First-principles data

DFT-r2SCAN gives iron selenide (Fe2Se3) (Cmc2_1, orthorhombic) a maximum altermagnetic splitting ΔE_max of 0.20 eV, an average AM spin splitting of 0.033 eV and an energy by which the lowest altermagnetic ordering is favored over its best non-AM competitor of 15.6 meV per magnetic atom. rev-vdW-DF2 gives PdSiS3 (Pbam, orthorhombic) (without spin polarization) an E_f of -0.55 eV atom⁻¹. DFT-r2SCAN predicts that Li4Ga3AlGe4 (I-42m) has an elastic shear modulus of 53 GPa and a Young's modulus of 123 GPa. r2SCAN+U predicts that titanium ruthenium oxide (TiRuO4) (P2_1/c, monoclinic) has a magnetization M of 0.00 μB/atom. DFT-r2SCAN predicts that MnCo2Ir intermetallic (Pmmm, orthorhombic) has a mass density of 12.32 g/cm³, an energy above the lowest-energy combination of other phases of 27 meV per atom, a cohesive energy (E_coh) of 5.16 eV atom⁻¹ and a density of states at the Fermi level of 0.79 per eV per atom. DFT-r2SCAN gives potassium thulium silver oxide (KTmAgO2) (P2/m, monoclinic) (remark: 4f levels left out) a calculated band gap of 0.00 eV. DFT-r2SCAN predicts that niobium tungsten sulfide (NbWS4) (P-6m2, hexagonal) has a bulk modulus B of 43 GPa. DFT-r2SCAN predicts that Cu2PdGeO5 (P-1, triclinic) has an E_f of -1.07 eV atom⁻¹.